DFT results

C4H14F2N2O10P2U2 (space group No. 2)
functional: r2SCAN+rVV10
√⟨u²⟩ per Cartesian component for N at 298 K: 0.151 angstrom
√⟨u²⟩ per Cartesian component for H at 298 K: 0.207 angstrom
√⟨u²⟩ per Cartesian component for U at 298 K: 0.109 angstrom
√⟨u²⟩ per Cartesian component for C at 298 K: 0.150 angstrom
√⟨u²⟩ per Cartesian component for P at 298 K: 0.117 angstrom
√⟨u²⟩ per Cartesian component for O at 298 K: 0.152 angstrom

AuBa2P (space group No. 225)
functional: r2SCAN+rVV10
√⟨u²⟩ per Cartesian component for Ba at 298 K: 0.117 angstrom
√⟨u²⟩ per Cartesian component for Au at 298 K: 0.140 angstrom
√⟨u²⟩ per Cartesian component for P at 298 K: 0.111 angstrom

GaReSi (space group No. 129)
functional: r2SCAN
√⟨u²⟩ per Cartesian component for Re at 298 K: 0.045 angstrom
√⟨u²⟩ per Cartesian component for Ga at 298 K: 0.065 angstrom
√⟨u²⟩ per Cartesian component for Si at 298 K: 0.057 angstrom

CoO9Se3Sr2 (space group No. 2)
functional: r2SCAN+U
√⟨u²⟩ per Cartesian component for Sr at 298 K: 0.102 angstrom
√⟨u²⟩ per Cartesian component for Co at 298 K: 0.095 angstrom
√⟨u²⟩ per Cartesian component for Se at 298 K: 0.094 angstrom
√⟨u²⟩ per Cartesian component for O at 298 K: 0.121 angstrom

wurtzite-stannite Cu2GeHgS4
functional: r2SCAN
√⟨u²⟩ per Cartesian component for Cu at 298 K: 0.127 angstrom
√⟨u²⟩ per Cartesian component for Hg at 298 K: 0.141 angstrom
√⟨u²⟩ per Cartesian component for Ge at 298 K: 0.089 angstrom
√⟨u²⟩ per Cartesian component for S at 298 K: 0.099 angstrom

ZnGaAlSe4 (space group I-4)
functional: r2SCAN
√⟨u²⟩ per Cartesian component for Zn at 298 K: 0.112 angstrom
√⟨u²⟩ per Cartesian component for Ga at 298 K: 0.098 angstrom
√⟨u²⟩ per Cartesian component for Al at 298 K: 0.097 angstrom
√⟨u²⟩ per Cartesian component for Se at 298 K: 0.097 angstrom

spinel Cr2Se4Zn
functional: r2SCAN
√⟨u²⟩ per Cartesian component for Zn at 298 K: 0.096 angstrom
√⟨u²⟩ per Cartesian component for Cr at 298 K: 0.079 angstrom
√⟨u²⟩ per Cartesian component for Se at 298 K: 0.081 angstrom

AsLaNNi2 (space group No. 63)
functional: r2SCAN
√⟨u²⟩ per Cartesian component for La at 298 K: 0.068 angstrom
√⟨u²⟩ per Cartesian component for Ni at 298 K: 0.078 angstrom
√⟨u²⟩ per Cartesian component for As at 298 K: 0.067 angstrom
√⟨u²⟩ per Cartesian component for N at 298 K: 0.082 angstrom

Al2S8Zn5 (space group No. 119)
functional: r2SCAN
√⟨u²⟩ per Cartesian component for Zn at 298 K: 0.105 angstrom
√⟨u²⟩ per Cartesian component for Al at 298 K: 0.093 angstrom
√⟨u²⟩ per Cartesian component for S at 298 K: 0.093 angstrom

CaSnO3 (space group R-3)
functional: r2SCAN
√⟨u²⟩ per Cartesian component for Ca at 298 K: 0.078 angstrom
√⟨u²⟩ per Cartesian component for Sn at 298 K: 0.061 angstrom
√⟨u²⟩ per Cartesian component for O at 298 K: 0.080 angstrom

B4HoW (space group No. 55)
functional: r2SCAN
√⟨u²⟩ per Cartesian component for Ho at 298 K: 0.052 angstrom
√⟨u²⟩ per Cartesian component for W at 298 K: 0.041 angstrom
√⟨u²⟩ per Cartesian component for B at 298 K: 0.060 angstrom

BiLa2 (space group No. 139)
functional: r2SCAN+rVV10
√⟨u²⟩ per Cartesian component for La at 298 K: 0.103 angstrom
√⟨u²⟩ per Cartesian component for Bi at 298 K: 0.095 angstrom

Ba2O3Sr (space group No. 70)
functional: r2SCAN
√⟨u²⟩ per Cartesian component for Ba at 298 K: 0.093 angstrom
√⟨u²⟩ per Cartesian component for Sr at 298 K: 0.088 angstrom
√⟨u²⟩ per Cartesian component for O at 298 K: 0.107 angstrom

K2Mg2Si2O7 (space group P-31m)
functional: r2SCAN
√⟨u²⟩ per Cartesian component for K at 298 K: 0.092 angstrom
√⟨u²⟩ per Cartesian component for Mg at 298 K: 0.072 angstrom
√⟨u²⟩ per Cartesian component for Si at 298 K: 0.057 angstrom
√⟨u²⟩ per Cartesian component for O at 298 K: 0.075 angstrom

AlFeO6Y2 (space group No. 14)
functional: r2SCAN+U
√⟨u²⟩ per Cartesian component for Y at 298 K: 0.064 angstrom
√⟨u²⟩ per Cartesian component for Fe at 298 K: 0.060 angstrom
√⟨u²⟩ per Cartesian component for Al at 298 K: 0.058 angstrom
√⟨u²⟩ per Cartesian component for O at 298 K: 0.070 angstrom

Hf(CN2)2 (space group Pbcn)
functional: r2SCAN
√⟨u²⟩ per Cartesian component for Hf at 298 K: 0.081 angstrom
√⟨u²⟩ per Cartesian component for C at 298 K: 0.106 angstrom
√⟨u²⟩ per Cartesian component for N at 298 K: 0.122 angstrom